Relaxed structures from a DFT study of Ga on As's site at the Ga core of the Lomer edge dislocation in GaAs (F-43m)

They can include metastable forms and reference structures, such as a clean host or a free molecule. Learned potentials proposed many of the starting structures, and made any amorphous part.

The defect in the dipole's cell (As279Ga281, charge -1, net moment 1 μB), relaxed in r2SCAN:
560
Lattice="19.9079 -20.1493 -2.0116 19.9108 20.1493 1.9971 0 0 16.0337" pbc="T T T"
Ga 19.901 -18.008 -0.01
As 18.052 -16.494 -0.008
As 21.969 -16.547 -0.011
Ga 24.436 -12.276 -0.011
Ga 20.444 -12.238 -0.008
Ga 16.546 -12.136 -0.008
Ga 12.634 -11.976 -0.006
As 26.515 -10.887 -0.012
As 22.458 -10.805 -0.009
As 10.619 -10.669 -0.005
As 14.639 -10.672 -0.007
As 18.533 -10.747 -0.008
Ga 8.635 -6.674 -0.004
Ga 12.604 -6.668 -0.006
Ga 16.504 -6.555 -0.007
Ga 20.379 -6.471 -0.009
Ga 24.389 -6.463 -0.011
Ga 28.48 -6.391 -0.012
Ga 32.571 -6.393 -0.013
As 10.617 -5.36 -0.006
As 6.727 -5.223 -0.006
As 14.508 -5.216 -0.005
As 18.367 -5.036 -0.008
As 22.329 -5.024 -0.01
As 26.369 -4.977 -0.01
As 34.682 -4.981 -0.015
As 30.526 -4.871 -0.013
Ga 9.416 -1.239 0.014
Ga 11.865 -1.208 0.005
Ga 5.463 -0.888 -0.036
Ga 1.503 -0.753 -0.005
Ga 15.714 -0.834 -0.022
Ga 19.714 -0.741 -0.01
Ga 23.747 -0.698 -0.01
Ga 37.301 -0.702 -0.017
Ga 27.814 -0.625 -0.012
Ga 33.238 -0.627 -0.014
As 19.528 -19.405 1.998
Ga 18.292 -15.084 1.997
Ga 22.246 -15.134 2.001
As 20.326 -13.658 1.997
As 24.334 -13.727 1.997
As 16.474 -13.512 1.997
Ga 18.534 -9.352 1.996
Ga 22.463 -9.358 1.995
Ga 26.503 -9.396 1.993
Ga 10.62 -9.327 1.999
Ga 14.63 -9.326 1.998
As 8.609 -8.014 2
As 12.627 -8.01 1.998
As 16.581 -7.926 1.997
As 20.477 -7.896 1.995
As 24.471 -7.924 1.994
As 28.513 -7.888 1.992
Ga 10.621 -4.032 1.999
Ga 6.838 -3.868 2
Ga 14.399 -3.851 1.998
Ga 18.175 -3.622 1.996
Ga 22.143 -3.591 1.994
Ga 26.235 -3.519 1.994
Ga 34.813 -3.523 1.99
Ga 30.525 -3.373 1.992
As 8.788 -2.519 1.999
As 12.44 -2.512 1.999
As 5.091 -2.24 2.001
As 16.133 -2.214 1.997
As 20.064 -2.147 1.996
As 24.073 -2.118 1.995
As 36.976 -2.121 1.988
As 28.229 -2.019 1.993
As 32.822 -2.02 1.991
Ga 7.411 1.584 2.001
Ga 13.206 1.922 1.996
Ga 3.921 2.083 2.002
Ga 17.264 2.103 1.996
Ga 21.234 2.146 1.996
Ga 25.138 2.21 1.994
Ga 35.917 2.21 1.99
Ga 28.797 2.678 1.994
Ga 32.257 2.676 1.99
As 6.065 3.546 2.001
Ga 11.26 3.458 2.002
As 15.132 3.471 1.998
As 19.163 3.591 1.997
As 23.091 3.652 1.995
As 26.779 3.936 1.994
As 34.275 3.936 1.99
As 30.528 4.277 1.992
Ga 8.6 7.708 2
Ga 12.654 7.707 1.998
Ga 16.721 7.863 1.998
Ga 20.706 7.907 1.995
Ga 24.602 8.011 1.994
Ga 28.516 8.173 1.993
As 10.624 9.227 1.999
As 14.642 9.26 1.999
As 18.693 9.342 1.996
As 22.616 9.401 1.995
As 26.509 9.475 1.994
Ga 24.642 13.587 1.992
Ga 16.753 13.68 1.997
Ga 20.761 13.668 1.995
As 18.813 15.12 1.996
As 22.774 15.102 1.992
Ga 19.937 -18.002 4
As 22.032 -16.562 4
As 18.074 -16.497 4.001
Ga 24.429 -12.273 4.003
Ga 20.442 -12.236 4.002
Ga 16.545 -12.136 4.002
Ga 12.633 -11.976 4.003
As 26.504 -10.876 4.003
As 22.454 -10.801 4.001
As 10.618 -10.669 4.004
As 14.638 -10.672 4.002
As 18.531 -10.746 4.001
Ga 8.635 -6.674 4.005
Ga 12.604 -6.668 4.003
Ga 16.504 -6.555 4.002
Ga 20.379 -6.471 3.999
Ga 24.389 -6.463 3.998
Ga 28.48 -6.39 3.996
Ga 32.571 -6.393 3.995
As 10.617 -5.36 4.005
As 6.727 -5.223 4.006
As 14.508 -5.216 4.002
As 18.367 -5.036 4.001
As 22.329 -5.024 3.999
As 26.369 -4.977 3.998
As 34.682 -4.98 3.994
As 30.526 -4.871 3.996
Ga 9.417 -1.239 3.984
Ga 11.866 -1.208 3.994
Ga 5.464 -0.887 4.038
Ga 1.503 -0.752 4.01
Ga 15.713 -0.834 4.016
Ga 19.714 -0.74 4.001
Ga 23.747 -0.697 4
Ga 37.301 -0.701 3.994
Ga 27.814 -0.625 3.997
Ga 33.237 -0.626 3.996
As 13.562 0.514 3.993
As 3.635 0.683 4.018
As 17.588 0.688 4.001
As 21.609 0.744 4.002
As 25.63 0.829 3.999
As 35.424 0.83 3.995
As 29.283 1.341 3.998
As 31.77 1.339 3.995
Ga 10.617 4.633 4.043
Ga 14.865 4.912 3.998
Ga 18.906 5.01 4.001
Ga 22.857 5.062 3.999
Ga 26.686 5.307 3.998
Ga 34.372 5.306 3.995
Ga 30.53 5.576 3.997
As 8.582 6.222 4.023
As 12.683 6.228 4.024
As 16.821 6.417 4.006
As 20.825 6.489 4.002
As 24.674 6.636 3.999
As 28.522 6.84 3.998
As 32.537 6.84 3.996
Ga 10.619 10.735 4.001
Ga 14.645 10.749 4.004
Ga 18.683 10.784 4.001
Ga 22.613 10.793 4
Ga 26.518 10.819 3.998
As 16.675 12.221 4.002
As 20.668 12.248 4
As 24.566 12.22 3.998
As 12.634 12.259 4.003
Ga 18.992 16.549 4.001
Ga 22.952 16.506 3.999
As 21.073 17.995 4
As 7.661 0.45 4.093
Ga 6.4 4.941 4.052
As 19.547 -19.402 6.004
Ga 18.297 -15.084 6.005
Ga 22.256 -15.135 6.004
As 20.332 -13.66 6.004
As 24.343 -13.733 6.003
As 16.476 -13.513 6.005
Ga 18.533 -9.352 6.005
Ga 22.461 -9.356 6.005
Ga 26.499 -9.39 6.004
Ga 10.62 -9.327 6.008
Ga 14.629 -9.326 6.007
As 8.609 -8.013 6.01
As 12.627 -8.01 6.007
As 16.58 -7.926 6.006
As 20.475 -7.895 6.004
As 24.468 -7.92 6.005
As 28.512 -7.885 6.002
Ga 10.62 -4.022 6.005
Ga 6.853 -3.859 6.008
Ga 14.394 -3.852 6.004
Ga 18.18 -3.629 6.009
Ga 22.143 -3.592 6.003
Ga 26.235 -3.519 6.003
Ga 34.814 -3.522 5.999
Ga 30.525 -3.371 6
As 8.797 -2.499 6.002
As 12.441 -2.503 5.999
As 5.093 -2.247 6.044
As 16.136 -2.223 6.014
As 20.064 -2.147 6.005
As 24.072 -2.117 6.005
As 36.978 -2.119 5.998
As 28.229 -2.018 6.002
As 32.823 -2.019 6
Ga 13.081 1.891 5.995
Ga 8.185 1.952 6.042
Ga 4.035 2.098 6.017
Ga 17.195 2.096 6
Ga 21.204 2.147 6.004
Ga 25.126 2.211 6.003
Ga 35.931 2.212 5.998
Ga 28.794 2.678 6.002
Ga 32.261 2.676 5.999
As 10.61 3.101 6.041
As 6.222 3.47 6.022
As 15.008 3.467 6.003
As 19.111 3.585 6.005
As 23.071 3.65 6.004
As 26.773 3.935 6.002
As 34.282 3.934 5.999
As 30.528 4.276 6
Ga 8.589 7.728 6.012
Ga 12.661 7.732 6.012
Ga 16.721 7.867 6.009
Ga 20.706 7.909 6.005
Ga 24.601 8.011 6.004
Ga 28.516 8.173 6.002
As 10.621 9.234 6.008
As 14.649 9.274 6.017
As 18.693 9.344 6.008
As 22.616 9.402 6.005
As 26.508 9.475 6.003
Ga 24.642 13.587 6.004
Ga 16.753 13.68 6.007
Ga 20.761 13.669 6.006
As 18.814 15.12 6.006
As 22.775 15.103 6.007
Ga 19.945 -17.999 8.008
As 22.041 -16.562 8.006
As 18.079 -16.497 8.009
Ga 24.433 -12.278 8.006
Ga 20.445 -12.238 8.008
Ga 16.546 -12.136 8.009
Ga 12.633 -11.976 8.011
As 26.51 -10.884 8.005
As 22.457 -10.804 8.007
As 10.618 -10.67 8.012
As 14.639 -10.673 8.01
As 18.532 -10.747 8.009
Ga 8.638 -6.671 8.013
Ga 12.602 -6.666 8.011
Ga 16.502 -6.556 8.009
Ga 20.379 -6.472 8.009
Ga 24.387 -6.459 8.007
Ga 28.48 -6.387 8.005
Ga 32.57 -6.389 8.004
As 10.617 -5.354 8.01
As 6.733 -5.219 8.013
As 14.506 -5.216 8.009
As 18.366 -5.039 8.012
As 22.326 -5.022 8.008
As 26.368 -4.976 8.007
As 34.684 -4.978 8.003
As 30.526 -4.868 8.005
Ga 9.41 -1.229 8.011
Ga 11.846 -1.233 8.01
Ga 5.548 -0.817 8.021
Ga 15.695 -0.824 8.011
Ga 1.53 -0.742 8.017
Ga 19.703 -0.74 8.008
Ga 23.74 -0.696 8.008
Ga 37.312 -0.698 8.001
Ga 27.811 -0.624 8.006
Ga 33.242 -0.625 8.004
As 7.748 0.528 8.016
As 13.499 0.526 8.011
As 3.67 0.695 8.019
As 17.567 0.697 8.008
As 21.597 0.747 8.009
As 25.624 0.83 8.007
As 35.433 0.831 8.003
As 29.283 1.341 8.006
As 31.771 1.339 8.003
Ga 10.611 4.623 8.025
Ga 6.404 4.923 8.023
Ga 14.834 4.907 8.008
Ga 18.889 5.009 8.009
Ga 22.848 5.062 8.007
Ga 26.683 5.306 8.007
Ga 34.374 5.306 8.003
Ga 30.529 5.575 8.005
As 8.582 6.215 8.014
As 12.653 6.207 8.007
As 16.8 6.409 8.01
As 20.813 6.485 8.008
As 24.668 6.634 8.007
As 28.52 6.838 8.005
As 32.537 6.839 8.004
Ga 10.619 10.74 8.011
Ga 14.647 10.757 8.018
Ga 18.684 10.786 8.012
Ga 22.613 10.793 8.009
Ga 26.518 10.819 8.007
As 16.678 12.226 8.015
As 20.669 12.25 8.011
As 24.567 12.22 8.008
As 12.634 12.263 8.013
Ga 22.954 16.505 8.017
Ga 18.996 16.552 8.01
As 21.078 17.997 8.013
As 19.547 -19.402 10.011
Ga 18.297 -15.084 10.012
Ga 22.256 -15.135 10.009
As 20.332 -13.66 10.012
As 24.343 -13.733 10.009
As 16.476 -13.514 10.013
Ga 18.532 -9.352 10.012
Ga 22.462 -9.358 10.01
Ga 26.5 -9.39 10.006
Ga 10.62 -9.328 10.015
Ga 14.628 -9.326 10.014
As 8.611 -8.013 10.016
As 12.626 -8.008 10.015
As 16.579 -7.925 10.014
As 20.476 -7.897 10.011
As 24.469 -7.921 10.008
As 28.512 -7.885 10.008
Ga 10.618 -4.023 10.016
Ga 6.85 -3.857 10.017
Ga 14.394 -3.858 10.015
Ga 18.173 -3.623 10.013
Ga 22.14 -3.591 10.012
Ga 26.233 -3.518 10.011
Ga 34.817 -3.52 10.007
Ga 30.526 -3.37 10.01
As 8.795 -2.503 10.016
As 12.444 -2.51 10.016
As 5.118 -2.216 10.018
As 16.123 -2.215 10.014
As 20.058 -2.144 10.013
As 24.069 -2.116 10.013
As 36.984 -2.118 10.005
As 28.227 -2.017 10.01
As 32.826 -2.018 10.008
Ga 8.195 1.917 10.018
Ga 13.061 1.907 10.014
Ga 4.053 2.106 10.02
Ga 17.187 2.099 10.013
Ga 21.199 2.148 10.013
Ga 25.123 2.212 10.011
Ga 35.934 2.213 10.007
Ga 28.793 2.678 10.011
Ga 32.262 2.676 10.007
As 10.62 3.102 10.017
As 6.242 3.468 10.018
As 15 3.468 10.014
As 19.104 3.586 10.014
As 23.067 3.65 10.012
As 26.772 3.934 10.011
As 34.284 3.933 10.007
As 30.529 4.275 10.009
Ga 8.599 7.719 10.017
Ga 12.636 7.706 10.015
Ga 16.711 7.86 10.014
Ga 20.701 7.906 10.012
Ga 24.599 8.01 10.011
Ga 28.515 8.172 10.01
As 10.62 9.235 10.016
As 14.633 9.258 10.016
As 18.686 9.338 10.013
As 22.612 9.399 10.012
As 26.507 9.473 10.011
Ga 24.648 13.59 10.011
Ga 16.758 13.688 10.015
Ga 20.764 13.671 10.016
As 18.819 15.125 10.015
As 22.778 15.103 10.02
Ga 19.937 -18.002 12.015
As 22.032 -16.562 12.012
As 18.074 -16.497 12.016
Ga 24.429 -12.273 12.009
Ga 20.442 -12.236 12.015
Ga 16.545 -12.136 12.016
Ga 12.633 -11.976 12.019
As 26.505 -10.877 12.007
As 22.454 -10.802 12.014
As 10.619 -10.669 12.02
As 14.638 -10.672 12.018
As 18.53 -10.746 12.016
Ga 8.638 -6.672 12.02
Ga 12.602 -6.667 12.019
Ga 16.502 -6.557 12.019
Ga 20.38 -6.474 12.015
Ga 24.39 -6.464 12.014
Ga 28.481 -6.391 12.014
Ga 32.571 -6.393 12.013
As 10.617 -5.354 12.021
As 6.732 -5.22 12.021
As 14.507 -5.216 12.021
As 18.367 -5.04 12.014
As 22.329 -5.025 12.015
As 26.369 -4.978 12.015
As 34.683 -4.98 12.01
As 30.526 -4.871 12.013
Ga 9.409 -1.229 12.021
Ga 11.845 -1.233 12.022
Ga 5.548 -0.817 12.015
Ga 15.696 -0.824 12.017
Ga 1.529 -0.742 12.023
Ga 19.703 -0.74 12.017
Ga 23.74 -0.696 12.017
Ga 37.312 -0.698 12.009
Ga 27.811 -0.624 12.014
Ga 33.242 -0.625 12.012
As 7.748 0.528 12.019
As 13.499 0.526 12.017
As 3.67 0.694 12.02
As 17.567 0.697 12.017
As 21.597 0.747 12.017
As 25.623 0.83 12.015
As 35.433 0.832 12.01
As 29.283 1.341 12.015
As 31.771 1.339 12.011
Ga 10.611 4.623 12.01
Ga 6.404 4.923 12.013
Ga 14.834 4.907 12.021
Ga 18.889 5.008 12.019
Ga 22.848 5.062 12.016
Ga 26.683 5.306 12.015
Ga 34.374 5.306 12.011
Ga 30.529 5.575 12.013
As 8.582 6.215 12.02
As 12.652 6.207 12.023
As 16.8 6.409 12.019
As 20.813 6.485 12.016
As 24.668 6.634 12.015
As 28.52 6.838 12.014
As 32.537 6.839 12.012
Ga 10.618 10.74 12.022
Ga 14.647 10.756 12.013
Ga 18.682 10.784 12.015
Ga 22.615 10.794 12.015
Ga 26.52 10.819 12.014
As 16.678 12.225 12.014
As 20.668 12.246 12.015
As 24.569 12.221 12.014
As 12.634 12.263 12.018
Ga 22.975 16.526 12.017
Ga 19.003 16.555 12.019
As 21.087 18.002 12.017
As 19.528 -19.405 14.017
Ga 18.292 -15.084 14.02
Ga 22.246 -15.134 14.012
As 20.326 -13.657 14.019
As 24.334 -13.727 14.014
As 16.474 -13.512 14.021
Ga 18.534 -9.353 14.021
Ga 22.463 -9.358 14.02
Ga 26.503 -9.396 14.017
Ga 10.62 -9.327 14.024
Ga 14.63 -9.327 14.022
As 8.609 -8.013 14.024
As 12.627 -8.01 14.023
As 16.581 -7.926 14.023
As 20.477 -7.896 14.021
As 24.471 -7.925 14.019
As 28.513 -7.888 14.018
Ga 10.62 -4.022 14.027
Ga 6.853 -3.86 14.026
Ga 14.394 -3.852 14.026
Ga 18.18 -3.629 14.016
Ga 22.144 -3.593 14.019
Ga 26.235 -3.519 14.019
Ga 34.814 -3.523 14.014
Ga 30.525 -3.372 14.017
As 8.796 -2.499 14.029
As 12.441 -2.503 14.032
As 5.092 -2.247 13.992
As 16.136 -2.223 14.014
As 20.064 -2.147 14.019
As 24.072 -2.118 14.02
As 36.978 -2.12 14.012
As 28.229 -2.019 14.017
As 32.823 -2.019 14.015
Ga 13.08 1.891 14.033
Ga 8.185 1.951 13.993
Ga 4.035 2.098 14.022
Ga 17.195 2.097 14.025
Ga 21.204 2.147 14.022
Ga 25.126 2.212 14.02
Ga 35.931 2.212 14.015
Ga 28.794 2.678 14.019
Ga 32.261 2.676 14.015
As 10.61 3.102 13.995
As 6.222 3.47 14.013
As 15.008 3.467 14.026
As 19.111 3.585 14.022
As 23.071 3.65 14.02
As 26.773 3.935 14.019
As 34.282 3.934 14.015
As 30.528 4.276 14.017
Ga 8.589 7.727 14.022
Ga 12.661 7.733 14.017
Ga 16.72 7.866 14.02
Ga 20.706 7.908 14.019
Ga 24.602 8.011 14.019
Ga 28.516 8.173 14.017
As 10.621 9.234 14.024
As 14.65 9.275 14.014
As 18.693 9.342 14.019
As 22.616 9.401 14.018
As 26.509 9.474 14.018
Ga 24.647 13.589 14.019
Ga 16.754 13.68 14.022
Ga 20.762 13.668 14.017
As 18.815 15.12 14.02
As 22.777 15.101 14.011
As 7.659 0.45 15.941
As 13.562 0.513 16.034
As 3.635 0.683 16.021
As 17.588 0.689 16.024
As 21.609 0.744 16.024
As 25.63 0.829 16.023
As 35.424 0.83 16.018
As 29.283 1.341 16.023
As 31.77 1.339 16.019
Ga 10.619 4.633 15.993
Ga 6.4 4.94 15.984
Ga 14.865 4.913 16.032
Ga 18.907 5.01 16.027
Ga 22.857 5.062 16.024
Ga 26.687 5.307 16.023
Ga 34.372 5.306 16.019
Ga 30.53 5.576 16.021
As 8.582 6.221 16.011
As 12.684 6.229 16.005
As 16.821 6.417 16.024
As 20.825 6.489 16.023
As 24.674 6.636 16.023
As 28.522 6.84 16.022
As 32.537 6.84 16.02
Ga 10.619 10.735 16.03
Ga 14.645 10.748 16.027
Ga 18.683 10.784 16.025
Ga 22.613 10.793 16.023
Ga 26.519 10.819 16.022
As 16.675 12.221 16.026
As 20.668 12.248 16.023
As 24.567 12.219 16.022
As 12.634 12.259 16.028
Ga 22.953 16.504 16.014
Ga 18.994 16.55 16.024
As 21.076 17.996 16.02
